Computed values

We ran r2SCAN+rVV10 on the etch step (*P)2(*PH)GaCl → the surface without it + GaCl(g) (GaCl leaving; once the site has reacted with 1 HCl) on adsorbate-free GaP(110) (surface area of 1.25 nm² per cell) (remark: a structure isn't fully relaxed; it's only for a move to another site; its electronic state is in doubt; the saddle may be that of another motion) and found that its transition-state Bader charge of the reacting Ga atom is 0.86 e.